DFT results

| Formula | Space group | System | Theory | Remark | Result |
|---|---|---|---|---|---|
| intermetallic Au2Sn | I4/mmm, no. 139 | - | vdW-DF3-opt2 | doubtful: it includes the strain energy of another functional's geometry | formation enthalpy -0.09 eV per atom |
| palladium platinum chloride (PdPtCl6) | R-3, no. 148 | - | PBEsol | - | formation enthalpy -0.44 eV per atom |
| As4Rh4S3Se | Cm, no. 8 | - | PBEsol | - | formation enthalpy -0.65 eV per atom |
| BeSe2Te3Zn4 | Cm, no. 8 | - | PBEsol | - | lowest zone-center optical phonon frequency (negative if imaginary) 46.53 cm⁻¹ |
| hexagonal Fe3Sn | - | +2.4% biaxial strain in the (0001) plane | r2SCAN | - | out-of-plane strain ε_⊥ for the (0001) orientation -1.491 % |
| Ge2Si5Sn | Pmm2, no. 25 | - | HSE06 | - | lowest zone-center optical phonon frequency (negative if imaginary) 75.73 cm⁻¹ |
| HfSeTe | C2/m | - | r2SCAN+rVV10 | - | formation enthalpy -1.26 eV per atom |
| lanthanum bismuth oxide (LaBiO4) | C2/c, no. 15 | - | r2SCAN | - | formation enthalpy -2.16 eV per atom |
| GeS4Sn | I-4, no. 82 | - | PBEsol | - | Θ_D (elastic) 192.1 K |
| rubidium barium cadmium oxide (Rb2BaCd2O4) | C2/m, no. 12 | - | PBEsol | - | lowest zone-center optical phonon frequency (negative if imaginary) 56.94 cm⁻¹; average ε_∞ 3.887; directionally averaged long-wavelength refractive index 1.972 |
| calcium mercury phosphide (Ca3Hg2P4) | C2/m, no. 12 | on the lattice of Ca3Zn2P4 | r2SCAN | doubtful: differences from other cells or methods may come from unequal k-meshes, smearings or other settings; without LO-TO splitting | top zone-centre optical mode 437 cm⁻¹ |
| B11 AuTi | - | - | HSE12 | - | D(E) averaged from about 0.2 eV below to about 0.2 eV above E_F 0.353 states/eV per atom; ⟨v_F⟩ 6.306 10⁵ m/s |
| magnesium tin nitride (MgSnN2) | I-42d, no. 122 | - | HSE06 | - | atomic volume 13.9 A^3/atom |
| intermetallic Hf2Pd3Pt3 | Fmmm, no. 69 | - | LDA | - | D(E) averaged from about 0.4 eV below to about 0.4 eV above E_F 0.310 states/eV per atom |
| intermetallic MgScRu | P-62m, no. 189 | - | PBEsol+DMFT | - | long-time d-shell moment in the paramagnet (maximum over sites) 0.061 Bohr magnetons; max. instantaneous d moment 1.395 Bohr magnetons; quasiparticle mass enhancement 1.065 |
| SrAg2S2 | I41/amd | -1% uniaxial strain along [110] | PBEsol | - | atomic volume 22.8 A^3/atom |